Q: What does PBEsol give for hexagonal Al₃Ta₂Sc₂ [P6/mmm, no. 191]?
A: The ΔHf is -0.33 eV per atom.

Q: What does PBEsol give for V2SeS [C2/m]?
A: The ΔHf is -0.83 eV per atom.

Task: estimate the SevenNet-0 (machine-learned potential) result for monoclinic Ni₄CaSrAs₄ [C2/m, no. 12].
Answer: ΔHf -0.68 eV per atom

Q: What does r²SCAN give for rhombohedral Si₂CGe [R3m, no. 160]?
A: The ΔHf is 0.38 eV per atom.

Q: What does PBE+D3(BJ) give for hexagonal Bi₂In₂TiAs [P-6m2, no. 187] (remark: not the ground state)?
A: The ΔHf is 0.20 eV per atom.

Q: What does PBEsol give for tetragonal TaPb₂LuO₆ [P4/mmm, no. 123]?
A: The ΔHf is -2.31 eV per atom.

Q: What does revPBE give for trigonal Sn₃Ge₂C [P3m1, no. 156]?
A: The ΔHf is 0.42 eV per atom.

Q: What does PBEsol give for tetragonal NiHfSi₂ [P4/mmm, no. 123]?
A: The ΔHf is -0.51 eV per atom.

Task: estimate the r²SCAN+rVV10+SOC result for rhombohedral TaBiC₂ [R3m, no. 160] (remark: doubtful: it includes the strain energy of another functional's geometry).
Answer: ΔHf 0.67 eV per atom

Q: What does PET-OMat-S (machine-learned potential) give for triclinic IrMnB₂P₂ [P1, no. 1] (remark: doubtful: this method may have relaxed the cell to another structure than the given one)?
A: The ΔHf is -0.09 eV per atom.

Q: What does MACE-MPA-0 (machine-learned potential) give for tetragonal B₃InP₄ [P-4m2, no. 115]?
A: The ΔHf is -0.16 eV per atom.

Task: estimate the PET-OMat-S (machine-learned potential) result for rhombohedral AlIn₂Sc₄N₇ [R3m, no. 160].
Answer: ΔHf -1.17 eV per atom

Q: What does vdW-DF2 give for ZnSiO3 [Imm2] (started as Cm) (remark: doubtful: it includes the strain energy of another functional's geometry)?
A: The ΔHf is -2.11 eV per atom.
When ZnSiO3 (phase not stated) is measured, the formation enthalpy is -1262 kJ/mol.

Task: estimate the r²SCAN result for tetragonal ZnCdO₂ [P-4m2, no. 115] (remark: doubtful: it includes the strain energy of another functional's geometry).
Answer: ΔHf -1.39 eV per atom

Task: estimate the PBEsol result for cubic BiHgCs₂F₆ [Fm-3m, no. 225].
Answer: ΔHf -2.25 eV per atom

Task: estimate the LDA result for rhombohedral NbAl₂SrO₆ [R32, no. 155] (remark: doubtful: it includes the strain energy of another functional's geometry).
Answer: ΔHf -3.25 eV per atom